{"formula": "LaSH", "sg": "P4/nmm", "case": "(100) surface, 8.1 Å film", "xc": "HSE06@PBE", "valence band maximum below the vacuum level [eV]": 4.56}
{"formula": "Na2LiN3O6", "sg": "Imm2", "case": "(010) surface, 15.4 Å film", "xc": "GGA-PBEsol", "valence band maximum below the vacuum level [eV]": 5.03}